Al3Ni5 (Cmmm), in the setting with a < b
functional: GGA-PBEsol
cell parameter a: 6.5769 Å
b lattice parameter: 7.3931 Å
cell length c: 3.7206 Å